Simulation summary

With RPA@r2SCAN, we obtain for Si₂PN in #10 an energy of mixing from SiN and SiP in the Pnnm structure of 259.1 meV/atom.